DFT results

| compound | space group | case | functional | remark | result | experiment |
|---|---|---|---|---|---|---|
| monoclinic InNbO4 (indium niobium oxide) | P2/c, no. 13 | - | mTASK | - | calculated width of the largest electronic gap close to EF 4.486 eV; calculated energy of the lowest unoccupied state relative to the highest occupied state 4.486 eV | - |
| Mg2VO4 | Fd-3m | Mo substituting for V, 1 in 4 | DFT-PBEsol | - | average DOS within approximately ±0.4 eV of the Fermi level 0.355 states/eV per atom; spin polarization near EF 99.75 %; total magnetization of the cell 5 Bohr magnetons | - |
| orthorhombic La-Ce-Co-Sn compound La4Ce2CoSn2 | Amm2, no. 38 | - | mBEEF | - | calculated bandgap energy 0.00 eV | - |
| cubic BaIrGe (barium iridium germanide) | P213, no. 198 | calcium substitutional on barium (Ca(Ba)), 1 of 8 replaced | PET-OMat-S (machine-learned potential) | - | substitutional energy 0.12 eV | - |
| tetragonal PtSe (platinum selenide) | P42/m, no. 84 | neutral neon interstitial (Ne(i)), 32-atom host supercell, Se-rich regime | LAK | doubtful: it includes the strain energy of another functional's geometry | energy of formation 3.08 eV | - |
| AgIn5S4Se4 | P-42m | neutral S-on-Se antisite, 28-atom cell, from the pure elements | DFT (LDA) | doubtful: it includes the strain energy of another functional's geometry | energy of formation -0.23 eV | - |
| Cs2ZnPo2 | C2/c | - | DFT (LDA) | - | calculated width of the largest electronic gap close to EF 1.164 eV; calculated energy of the lowest unoccupied state relative to the highest occupied state 1.164 eV | - |
| high-pressure clinoenstatite (MgSiO3) | - | antimony substitutional on silicon (Sb(Si)), x_Sb = 25% | hybrid DFT (HSE06) | - | calculated width of the largest electronic gap close to EF 2.238 eV; calculated energy of the lowest unoccupied state relative to the highest occupied state 1.274 eV; total magnetization of the cell 1 Bohr magnetons; maximum local spin moment 0.204 Bohr magnetons | undoped MgSiO3 (enstatite, Pbca): band gap = 8.8 eV (300 K, normal-incidence specular reflectance) |
| Zr2SnPt3Se6Te6 | Cm | - | rVV10 | - | mass per unit volume 7.412 g/cc; mean nearest-neighbour (NN) spacing 2.732 Å; cell parameter a 35.80 Å; unit-cell edge length b 3.953 Å; c 6.854 Å; lattice angle β of the conventional cell 100.8 deg | - |
| tetragonal Sr2PdCu4Sb3 (strontium palladium copper antimonide) | P-4m2, no. 115 | neutral argon interstitial (Ar(i)), 30 atoms per supercell | DFT (r2SCAN) | - | largest host-atom relaxation distance 1.877 Å | - |
| Li2TlCl3 (lithium thallium chloride) | - | (010)-oriented film, approximately 8 Å thick, indexed in the ordered unit cell, with In on the outermost Tl sites | hybrid DFT (HSE06) | - | calculated bandgap energy 4.11 eV | - |
| RbAgPtF6 | P312 | - | DFT-PBEsol | - | enthalpy of formation -1.68 eV/atom | - |
| monoclinic Nb-Bi compound Nb5Bi | C2/m, no. 12 | tin substitutional on bismuth (Sn(Bi)), 1 of 4 replaced | r²SCAN+SOC | - | average DOS within approximately ±0.4 eV of the Fermi level 0.773 states/eV per atom | - |
| orthorhombic Mn-Fe-Co-Ni compound Mn2Fe2Co3Ni9 | Pmm2, no. 25 | - | hybrid DFT (HSE06) | - | average DOS within approximately ±0.4 eV of the Fermi level 0.253 states/eV per atom; spin polarization near EF -24.26 %; maximum local spin moment 3.989 Bohr magnetons | - |
| tetragonal VHfTaC3 (vanadium hafnium tantalum carbide) | I4mm, no. 107 | (110) surface plane, 6.6 Å thick film | HSE03 | - | electron work function 3.41 eV | - |
| Sr2ScBiO6 | R-3 | Ba substituting for Sr, 1 in 8 | rVV10 | - | calculated width of the largest electronic gap close to EF 2.199 eV; calculated energy of the lowest unoccupied state relative to the highest occupied state 2.199 eV | - |
| tetragonal Ta-Mn-Pt compound TaMnPt2 | P4/mmm, no. 123 | niobium substitutional on tantalum (Nb(Ta)), 1 of 8 replaced | r²SCAN+rVV10 | - | substitutional energy 0.02 eV | - |
| tetragonal GdScGe (gadolinium scandium germanide) | I4/mmm, no. 139 | (100) surface plane, 4.2 Å thick film | DFT (r2SCAN) | doubtful: it includes the strain energy of another functional's geometry | surface formation energy 1.20 J m⁻² | - |
| TiCo | Pnma | (010) surface, 8.1 Å film | SevenNet-l3i5 (machine-learned potential) | - | surface formation energy 1.72 J m⁻² | - |
| trigonal Ru-Cu-Al compound RuCu2Al6 | P-3m1, no. 164 | - | DFT-PBEsol | - | cell volume per atom 16.0 A^3/atom | - |
| orthorhombic Hf3PdNiSi3 (hafnium palladium nickel silicide) | Amm2, no. 38 | neutral vacancy on the hafnium sublattice (V(Hf)) (next to 6 Hf, 4 Ni and 5 Si), supercell size: 48 atoms, reference: pure elements | DFT (r2SCAN) | - | energy of formation 3.88 eV | - |
| tetragonal V-Pd-Ni compound VPdNi6 | P4/mmm, no. 123 | - | DFT (LDA) | - | average DOS within approximately ±0.4 eV of the Fermi level 1.418 states/eV per atom; maximum local spin moment 0.000 Bohr magnetons | - |
| orthorhombic La-Y-Pt compound LaYPt2(010) | Amm2, no. 38 | 7.6 Å thick film | hybrid DFT (HSE06) | - | electron work function 3.13 eV | - |
| chalcopyrite ZnSnAs2 | I-42d, no. 122 | silicon substitutional on zinc (Si(Zn)), 1 of 10 replaced | DFT (r2SCAN) | - | calculated energy of the lowest unoccupied state relative to the highest occupied state 0.000 eV | - |